Calculated properties

TlCu₃Se₂, (100) thin film, about 14 Å thick by DFT-PBEsol → unit cell dimension a 3.857 angstrom, lattice constant b 8.499 angstrom, mean nearest-neighbour distance 2.528 angstrom, geometric thickness (center to center of the outermost atoms) 12.29 angstrom
ordered Mg₀.₅Hg₀.₅Te(100) slab (No. 31), 4.6 Å film by DFT-HSE06 → CBM depth below vacuum 3.24 eV
Ti2VPd9 (P4/mmm), neutral Pd vacancy (site 1 of 4), 48-atom cell, from the pure elements by r2SCAN+rVV10 (remark: doubtful: it includes the strain energy of another functional's geometry) → ΔEf 2.35 eV
HfGa2-type TiAl₂, Hg_Al (next to 6 Al and 6 Ti), 1 in 16 by DFT-PBEsol → substitution energy 0.62 eV
Co₅RuGe₂Si (No. 38) by PBEsol+DMFT → calculated energy band gap 0.00 eV
La₃In₃Ga (No. 2) by DFT-r2SCAN → unit cell dimension a 4.622 angstrom, lattice constant b 6.442 angstrom, lattice parameter c 15.23 angstrom
Au₇AgIn₆Sn₂ (No. 25), Au_In[0] (site 4 of 4), 32-atom cell by DFT-HSE06 → DOS near EF (about ±0.4 eV) 0.292 states/eV per atom
ordered TlCl₀.₆Br₀.₄(010) slab (No. 12), 6.6 Å film by DFT-HSE06 → calculated minimum direct energy gap 3.640 eV
Mg₂CdZnSe₄(112̄0) slab (No. 156), 6.3 Å film by DFT-r2SCAN → calculated minimum direct energy gap 2.756 eV
PbS (P63/mmc) by DFT-PBEsol → unit cell dimension a 4.059 angstrom, lattice parameter c 7.271 angstrom, crystallographic density Dx 7.661 g/cm3, mean nearest-neighbour distance 2.966 angstrom, shortest interatomic distance d_min 2.966 angstrom [measured: PbS (cubic, Fm-3m): density = 7.5973 g/cm³]
NbV₂W₉ (No. 71) by PET-OMAD-S (machine-learned potential) → formation energy -0.06 eV atom⁻¹
RbVCl6 (C2/m), (010) surface, 13.8 Å film by DFT-PBEsol → CBM depth below vacuum 6.31 eV
Rh3AuZn4 (Pmmm), Cd substituting for Au, 1 in 4 by DFT-HSE06 → DOS near EF (about ±0.4 eV) 0.219 states/eV per atom
Zr₄Co₃NiGe₄ (No. 121) by DFT-PBEsol → net magnetic moment μ 0.05 μB per atom
Heusler TiFe₂Al by DFT-r2SCAN → DOS near EF (about ±0.2 eV) 0.766 states/eV per atom, average vF 2.155 10⁵ m/s, electron spin polarization in an energy window around EF -91.82 %, largest atomic spin magnetic moment 0.796 μ_B
MnPt₃(0001) slab (No. 194), 4.5 Å film by DFT-r2SCAN → E_vac − EF 5.14 eV
HfTa₄CN₃ (No. 8) by DFT-PBEsol → DOS near EF (about ±0.4 eV) 0.371 states/eV per atom, formation energy referenced to the I4/m phases of HfTa₄N₄ and HfTa₄C₄ -2.879 meV per atom
CaYS₂, (110) thin film, about 11 Å thick ({100} on the underlying cubic axes), with Cd for the outermost Ca by SOGGA → DOS near EF (about ±0.2 eV) 0.319 states/eV per atom
SrS₂O₆ (No. 146), two-dimensional structure, 1 layer by r2SCAN+D3(BJ) → energy of cleavage 0.12 J m-2
AlB₄N₅ (No. 82), Va_N[0] (3-fold site), 30-atom cell, from the pure elements by SevenNet-0 (machine-learned potential) → ΔEf 5.09 eV
FeCo₄Pt₅ (No. 47) by DFT-r2SCAN → DOS near EF (about ±0.4 eV) 0.753 states/eV per atom, electron spin polarization in an energy window around EF -60.04 %, largest atomic spin magnetic moment 3.245 μ_B
Sc6Zn2Cd3Si (Amm2) by DFT (LDA) (remark: doubtful: it includes the strain energy of another functional's geometry) → formation energy referenced to the Cmmm phases of Sc₆Zn₅Si and Sc₆Cd₅Si 22.74 meV per atom
Y₂RuNi(110) slab (No. 123), 11.9 Å film by DFT-PBEsol (remark: doubtful) → DOS near EF (about ±0.2 eV) 0.731 states/eV per atom
NiSiO3 (C2/c), (001) surface, 4.9 Å film by DFT-r2SCAN → net magnetic moment μ 0.40 μB per atom
Ta₆Mo₅Co (No. 71) by DFT-r2SCAN → bulk modulus 239 GPa
MnIrPt₂ (No. 123), Mn_Pt[0], 32-atom cell by WC → DOS near EF (about ±0.4 eV) 0.886 states/eV per atom, electron spin polarization in an energy window around EF 5.44 %, total spin moment per cell 2.665 μ_B, largest atomic spin magnetic moment 3.492 μ_B
TiIrO₄ (No. 109) by DFT-HSE06 (remark: doubtful: the average over energy may be far from the value at the Fermi level itself, and can even change the other way) → DOS near EF (about ±0.4 eV) 0.277 states/eV per atom
Ga₄Al₄NP₇ (No. 1), Cd_Ga (site 1 of 4), 1 in 8 by r2SCAN+D4 → substitution energy 1.77 eV
Hf₂Mo₂C₃(001) slab (No. 12), 15.6 Å film by DFT-HSE06 → calculated energy band gap 0.00 eV
ordered W₀.₃₇₅Mo₀.₆₂₅ (No. 25), Cr_Mo (site 4 of 5), 20% Cr by DFT (LDA) → DOS near EF (about ±0.4 eV) 0.646 states/eV per atom
Cu₉Zn₂Ge (No. 123), Al_Zn, 1 in 8 by DFT-HSE06 → DOS near EF (about ±0.4 eV) 0.215 states/eV per atom
PtPdTe2Se2 (Pc), (010) surface, 6.5 Å film by HISS+SOC → CBM depth below vacuum 4.72 eV